First-principles data

According to optB86b-vdW, the (11-20) surface of Ga2AlAs3 in P3m1 (10.0 Å film) (remark: doubtful: it includes the strain energy of another functional's geometry) has a surface formation energy of 0.83 J/m².

According to PBE, the (11-20) surface of hcp Re in P63/mmc (8.3 Å film) has a calculated Eg of 0.00 eV. Measurements on bulk Re (P63/mmc) find a band gap of 0 eV (a metal, no gap).